DFT results

Formula  Space group  Case  Method  Remark  Result
orthorhombic SnHg₂SiP₄  Aem2  -  PET-MAD-S 1.6+D3(BJ) (machine-learned potential)  -  volume 23 Å³/atom
cubic SnNiCo  F4̄3m  -  PBEsol  not the ground state; without LO-TO splitting  highest zone-center phonon frequency 247 cm-1
triclinic C₅H₆N₂O₅  P1̄  at 6 GPa  G0W0+BSE  -  binding energy of the lowest direct exciton 1.335 eV; refractive index at 589 nm with excitons 1.862
tetragonal Sn₂PbSrO₆  P4/nbm  -  r²SCAN  -  mean electron effective mass 0.44 m_e